Compound	System	Functional	Remark	Result
amorphous SiO2 surface at a coverage of 4.1 OH per nm²	Hf atom (in ClHf; bonded to Cl, and to 3 O of the surface) of the adsorbed product of the step O-H* + (O)2HfCl2* → (O)3HfCl* + HCl (earlier: HfCl4 binds at O-H and loses Cl as HCl, then the grafted group loses Cl as HCl to another O-H), coverage 0.69 per nm²	HSE06 ΔSCF on r2SCAN+rVV10 geometries	its lab check passed, but had no case like this; one small patch, and a learned potential made the glass; the surface is metastable, as it has a lower form; its calibration, in a metal, may not carry over; the product may have lower forms; less sure for a transition metal in a compound	Hf 4f7/2 core ionization energy (relative to the vacuum level of the surface with no adsorbate, calibrated using one experimental peak) 23.28 eV
a 5-atom W cluster on monolayer WSe2	unreacted with the surface	r2SCAN+rVV10	this method missed its lab check	energy of the heaped or upright form less the flat-lying form -2.46 eV